| crystal | space group | theory | result |
|---|---|---|---|
| CrMn<sub>4</sub>Co<sub>10</sub>Ga<sub>5</sub> | R-3m | r²SCAN | average Cr Bader charge 0.74 e; average Mn Bader charge 0.53 e; average Co Bader charge -0.38 e; average Ga Bader charge 0.19 e |
| MnAl2 | Pnma | r²SCAN | average Mn Bader charge -0.87 e; average Al Bader charge 0.43 e |
| NaBaBS<sub>3</sub> | C2/m | r²SCAN | average Na Bader charge 0.86 e; average Ba Bader charge 1.54 e; average B Bader charge 1.77 e; average S Bader charge -1.39 e |
| Na4MgF6 | R-3c | r²SCAN | average Na Bader charge 0.90 e; average Mg Bader charge 1.77 e; average F Bader charge -0.90 e |
| BaTm<sub>2</sub>Te<sub>4</sub> | Pnma | r2SCAN+rVV10 | average Ba Bader charge 1.41 e; average Tm Bader charge 1.81 e; average Te Bader charge -1.26 e |
| N<sub>2</sub>O<sub>4</sub> (dinitrogen tetraoxide) | P2<sub>1</sub>/c | r2SCAN+rVV10 | average N Bader charge 0.76 e; average O Bader charge -0.38 e |
| ordered Sr<sub>0.5</sub>Ca<sub>0.5</sub>ZnGe | P-3m1 | r²SCAN | average Sr Bader charge 1.39 e; average Ca Bader charge 1.42 e; average Zn Bader charge -0.12 e; average Ge Bader charge -1.29 e |
| TiRhAl | P-62m | r²SCAN | average Ti Bader charge 1.38 e; average Rh Bader charge -2.81 e; average Al Bader charge 1.43 e |